Calculated properties

the (001) FePTa surface (space group Pnma) (without spin polarization) was studied in DFT (r2SCAN), where its surface energy equals 2.77 J/m2.

Within r2SCAN+rVV10, stannite Ag<sub>2</sub>CdGeSe<sub>4</sub> is found to have a bulk modulus of 55 GPa.

Within hybrid DFT (HSE06), Ba<sub>2</sub>H<sub>3</sub>NO<sub>6</sub> (space group P-62m) is found to have a calculated band gap of 4.38 eV.

Within DFT (r2SCAN), the (112) surface of Mn3Co4Al (space group I4/mmm) is found to have a work function of 4.12 eV.

CeCoSi<sub>3</sub> (space group I4mm) was studied in DFT-PBEsol, where its bulk modulus equals 135 GPa.

Within r2SCAN+DMFT at 600 K with a fixed double counting, paramagnetic, BiLu<sub>5</sub>Ni<sub>2</sub> (space group I4/mcm) is found to have a paramagnet's gap by DMFT of 0.0 eV, a mass enhancement by DMFT of 1.03, an electronic heat capacity coefficient γ by DMFT, per formula unit of 18.9 mJ/(mol K²), a largest instantaneous local moment along one axis by DMFT of 1.00 μB and a paramagnet's largest lasting local moment along one axis by DMFT of 0.03 μB.

BeCu<sub>2</sub>GeTe<sub>4</sub> (space group I-42m) was studied in HSE06+D3, where its bulk modulus in HSE06 equals 64 GPa, its shear modulus in HSE06 equals 32 GPa, its Young's modulus in HSE06 equals 82 GPa, its mean sound speed equals 2.547 km/s and its shear modulus of the softest plane and direction equals 19.3 GPa.

CHf<sub>3</sub>Si (space group Cmcm) was studied in DFT (r2SCAN), where its formation energy equals -0.87 eV/atom.

Co<sub>2</sub>O<sub>7</sub>P<sub>2</sub> (space group P2<sub>1</sub>/c) was studied in r2SCAN+U, where its shear modulus equals 56 GPa and its Young's modulus equals 144 GPa.

Bi<sub>2</sub>In<sub>2</sub>Te<sub>5</sub> (space group P-3m1) was studied in HSEsol, where its calculated band gap equals 0.00 eV.

Within DFT (r2SCAN), O<sub>6</sub>SbTiY (space group P312) is found to have a bulk modulus of 162 GPa.

Within DFT (r2SCAN), the (131) C<sub>2</sub>Y<sub>3</sub> surface (space group C2/m) is found to have a work function of 3.08 eV.